First-principles data

PBE0-D3(BJ)/SMD//B3LYP-D4 with 12 explicit outer waters run on inner-sphere complex formation in water ([Au(H2O)4]³⁺ + Cl⁻ ⇌ [AuCl(H2O)3]²⁺ + H2O) (remark: the same calculation in ωB97M-V/SMD missed its lab check; the method's mean absolute error on like measurements is 2.2 log units) finished: log K for binding at 25 °C = 8.5
ωB97M-V/C-PCM//B3LYP-D4 with no outer waters run on the aqueous equilibrium [Pb(H2O)6]²⁺ + C2H4O7P2⁴⁻ ⇌ [Pb(C2H4O7P2)(H2O)]²⁻ + 5 H2O, ligand, in any protonation state: 1-hydroxyethane-1,1-diphosphonate (remark: the same calculation in ωB97M-V/SMD missed its lab check) finished: log K for binding at 25 °C = 50.5
r2SCAN-D4/SMD//B3LYP-D4 with 12 explicit outer waters run on the aqueous equilibrium [TiF(H2O)5]³⁺ + F⁻ ⇌ [TiF2(H2O)4]²⁺ + H2O (remark: the same calculation in ωB97M-V/SMD missed its lab check; the method's mean absolute error on like measurements is 1.9 log units) finished: log K for binding at 25 °C = 10.0
ωB97M-V/SMD//B3LYP-D4 with no outer waters run on the aqueous equilibrium [Mn(H2O)6]²⁺ + Cl⁻ ⇌ [MnCl(H2O)5]⁺ + H2O (remark: this method missed its lab check; the method's mean absolute error on like measurements is 8.1 log units) finished: log K for binding at 25 °C = 8.4, standard free energy of reaction (ΔG°_r, 25 °C) = -48.0 kJ/mol
ωB97M-V/SMD//B3LYP-D4 with 12 explicit outer waters plus a DLPNO-CCSD(T) correction found without them run on substitution of C2H3N4⁻ for H2O in aqueous [Ga(H2O)6]³⁺ to form [Ga(C2H4N4)(OH)(H2O)4]²⁺, ligand, in any protonation state: 3-amino-1,2,4-triazole (remark: the same calculation in ωB97M-V/SMD missed its lab check; the method's mean absolute error on like measurements is 2.3 log units) finished: log K for binding at 25 °C = 11.6
PBE0-D3(BJ)/SMD//B3LYP-D4 with 12 explicit outer waters run on displacement of H2O from [In(NH3)5(H2O)]³⁺ by NH3 to form [In(NH3)6]³⁺ in aqueous solution (remark: the same calculation in ωB97M-V/SMD missed its lab check; the method's mean absolute error on like measurements is 2.2 log units) finished: log K for binding at 25 °C = 1.2
LC-ωPBE-D3(BJ)/SMD//B3LYP-D4 with no outer waters run on displacement of H2O from [In(H2O)6]³⁺ by C5H5N to form [In(C5H5N)(H2O)5]³⁺ in aqueous solution, ligand, in any protonation state: pyridine (remark: the same calculation in ωB97M-V/SMD missed its lab check; the method's mean absolute error on like measurements is 8.8 log units) finished: log K for binding at 25 °C = 5.4
ωB97M-V/SMD//B3LYP-D4 with no outer waters run on displacement of 2 H2O from aqueous [Bi(H2O)8]³⁺ by one C2O4²⁻ ion to form [Bi(C2O4)(H2O)6]⁺, ligand, in any protonation state: oxalate (remark: this method missed its lab check; the method's mean absolute error on like measurements is 8.1 log units) finished: log K for binding at 25 °C = 20.1, standard free energy of reaction (ΔG°_r, 25 °C) = -114.7 kJ/mol
LC-ωPBE-D3(BJ)/SMD//B3LYP-D4 with no outer waters run on the aqueous equilibrium [Cu(H2O)6]²⁺ + CH4N2O ⇌ [Cu(CH4N2O)(H2O)5]²⁺ + H2O, ligand, in any protonation state: urea (remark: the same calculation in ωB97M-V/SMD missed its lab check; the method's mean absolute error on like measurements is 8.8 log units) finished: log K for binding at 25 °C = 2.8
DLPNO-CCSD(T)/CBS//B3LYP-D4 plus ωB97M-V/SMD solvation with no outer waters run on [Ag(H2O)5]⁺(aq) + CH2N5⁻(aq) ⇌ [Ag(CH2N5)(H2O)](aq) + 4 H2O, ligand, in any protonation state: 5-aminotetrazolate (remark: the same calculation in ωB97M-V/SMD missed its lab check; the method's mean absolute error on like measurements is 9.5 log units; a structure keeps a stray imaginary mode) finished: log K for binding at 25 °C = 11.4
r2SCAN-D4/SMD//B3LYP-D4 with 12 explicit outer waters run on the aqueous equilibrium [Cr(H2O)6]³⁺ + C3H4N2 ⇌ [Cr(C3H4N2)(H2O)5]³⁺ + H2O, ligand, in any protonation state: imidazole (remark: the same calculation in ωB97M-V/SMD missed its lab check; the method's mean absolute error on like measurements is 1.9 log units) finished: log K for binding at 25 °C = 4.7
LC-ωPBE-D3(BJ)/SMD//B3LYP-D4 with no outer waters run on aqueous equilibrium [Zn(SO4)(H2O)5] + SO4²⁻ ⇌ [Zn(SO4)2(H2O)4]²⁻ + H2O, ligand, in any protonation state: sulfate (remark: the same calculation in ωB97M-V/SMD missed its lab check; the method's mean absolute error on like measurements is 8.8 log units) finished: log K for binding at 25 °C = 7.1
r2SCAN-D4/SMD//B3LYP-D4 with 12 explicit outer waters run on stepwise complex formation reaction [Fe(H2O)6]²⁺ + Cl⁻ ⇌ [FeCl(H2O)5]⁺ + H2O in aqueous medium (remark: the same calculation in ωB97M-V/SMD missed its lab check; the method's mean absolute error on like measurements is 1.9 log units) finished: log K for binding at 25 °C = -0.7
LC-ωPBE-D3(BJ)/SMD//B3LYP-D4 with no outer waters run on substitution of C3H6NO2⁻ for H2O in aqueous [In(H2O)6]³⁺ to form [In(C3H7NO2)(OH)(H2O)4]²⁺, ligand, in any protonation state: β-alaninate (remark: the same calculation in ωB97M-V/SMD missed its lab check; the method's mean absolute error on like measurements is 8.8 log units) finished: log K for binding at 25 °C = 19.9
PBE0-D3(BJ)/SMD//B3LYP-D4 with 12 explicit outer waters run on reaction of the [Cu(H2O)4]⁺ cation with the C2H2O2S²⁻ dianion in water to produce [Cu(C2H2O2S)(H2O)2]⁻ plus 2 H2O, ligand, in any protonation state: thioglycolate (remark: the same calculation in ωB97M-V/SMD missed its lab check; the method's mean absolute error on like measurements is 2.2 log units) finished: log K for binding at 25 °C = 12.8
r2SCAN-D4/SMD//B3LYP-D4 with no outer waters run on aqueous equilibrium [Ce(H2O)9]⁴⁺ + C2O4²⁻ ⇌ [Ce(C2O4)(H2O)6]²⁺ + 3 H2O, ligand, in any protonation state: oxalate (remark: the same calculation in ωB97M-V/SMD missed its lab check; the method's mean absolute error on like measurements is 8.8 log units) finished: log K for binding at 25 °C = 28.8
PBE0-D3(BJ)/SMD//B3LYP-D4 with no outer waters run on reaction [InCl5(H2O)]²⁻ + Cl⁻ ⇌ [InCl6]³⁻ + H2O in aqueous solution (remark: the same calculation in ωB97M-V/SMD missed its lab check; the method's mean absolute error on like measurements is 8.8 log units) finished: log K for binding at 25 °C = -1.2
ωB97M-V/C-PCM//B3LYP-D4 with no outer waters run on aqueous complexation reaction [Fe(H2O)6]³⁺ + C3H6NO3⁻ = [Fe(C3H6NO3)(H2O)4]²⁺ + 2 H2O, ligand, in any protonation state: L-serinate (remark: the same calculation in ωB97M-V/SMD missed its lab check) finished: log K for binding at 25 °C = 35.2
ωB97M-V/SMD//B3LYP-D4 with 12 explicit outer waters run on [Cu(H2O)4]⁺(aq) + NO2⁻(aq) ⇌ [Cu(NO2)(H2O)3](aq) + H2O, ligand, in any protonation state: nitrite (remark: this method missed its lab check; the method's mean absolute error on like measurements is 1.8 log units) finished: log K for binding at 25 °C = 2.6, standard free energy of reaction (ΔG°_r, 25 °C) = -15.1 kJ/mol
PBE0-D3(BJ)/SMD//B3LYP-D4 with no outer waters run on the aqueous equilibrium [Al(H2O)6]³⁺ + C2H4NO2⁻ ⇌ [Al(C2H5NO2)(OH)(H2O)4]²⁺ + H2O, ligand, in any protonation state: glycinate (remark: the same calculation in ωB97M-V/SMD missed its lab check; the method's mean absolute error on like measurements is 8.8 log units) finished: log K for binding at 25 °C = 19.9
ωB97M-V/C-PCM//B3LYP-D4 with no outer waters run on formation of [Zn(NH3)3(H2O)3]²⁺ from [Zn(NH3)2(H2O)4]²⁺ and NH3 in aqueous solution with release of H2O (remark: the same calculation in ωB97M-V/SMD missed its lab check) finished: log K for binding at 25 °C = 4.2
ωB97M-V/C-PCM//B3LYP-D4 with no outer waters run on Cl⁻ coordination to aqueous [SnCl5(H2O)]⁻ that releases H2O and forms [SnCl6]²⁻ (remark: the same calculation in ωB97M-V/SMD missed its lab check) finished: log K for binding at 25 °C = 4.1
ωB97M-V/SMD//B3LYP-D4 with no outer waters run on formation of [Ni(H2PO2)(H2O)5]⁺ from [Ni(H2O)6]²⁺ and H2PO2⁻ with release of H2O in aqueous solution, ligand, in any protonation state: hypophosphite (remark: this method missed its lab check; the method's mean absolute error on like measurements is 8.1 log units) finished: log K for binding at 25 °C = 6.6, standard free energy of reaction (ΔG°_r, 25 °C) = -37.9 kJ/mol
PBE0-D3(BJ)/SMD//B3LYP-D4 with 12 explicit outer waters run on displacement of 2 H2O from aqueous [Co(H2O)6]³⁺ by one C2H6O7P2²⁻ ion to form [Co(C2H6O7P2)(H2O)4]⁺, ligand, in any protonation state: 1-hydroxyethane-1,1-diphosphonate (remark: the same calculation in ωB97M-V/SMD missed its lab check; the method's mean absolute error on like measurements is 2.2 log units) finished: log K for binding at 25 °C = 9.9